Computed values

## delta′-niobium nitride, at 1.5 GPa, starting from the NiAs-type structure
PBEsol results
mean density of states in a window of roughly ±0.2 eV centred on EF: 0.292 states/eV per atom
mean Fermi velocity ⟨vF⟩: 4.711 10⁵ m/s
enthalpy relative to the P63/mmc phase: -35.19 meV/atom

## BEuPd3 (Pm-3m)
PBEsol+SOC results
mean density of states in a window of roughly ±0.2 eV centred on EF: 1.848 states/eV per atom
largest atomic spin magnetic moment: 6.387 μB
maximum on-site orbital magnetic moment (absolute value): 0.640 μB

## PtS2Se2Ta (P2/m)
r2SCAN+D3(BJ) results
mean density of states in a window of roughly ±0.2 eV centred on EF: 0.509 states/eV per atom

## Ga2Ir2Pb (P63/mmc)
vdW-DF3-opt1 results
mean density of states in a window of roughly ±0.2 eV centred on EF: 0.395 states/eV per atom

## chromium monoboride (P63/mmc)
HSE06 results
mean density of states in a window of roughly ±0.2 eV centred on EF: 0.418 states/eV per atom
mean Fermi velocity ⟨vF⟩: 5.385 10⁵ m/s

## In7Te (Fm-3m), -1.6% uniaxial strain parallel to [111]
PBEsol results
remark: doubtful: the k-mesh, or the interpolation on it, may be too coarse
mean density of states in a window of roughly ±0.2 eV centred on EF: 0.385 states/eV per atom
strain energy: 1.339 meV/atom
uniaxial stress (+ tensile, − compressive): -0.977 GPa

## ordered InP0.2Sb0.8 (Cmmm)
r2SCAN results
mean density of states in a window of roughly ±0.2 eV centred on EF: 0.448 states/eV per atom

## molybdenum diarsenide (Cmc21)
AM05 results
mean density of states in a window of roughly ±0.2 eV centred on EF: 0.206 states/eV per atom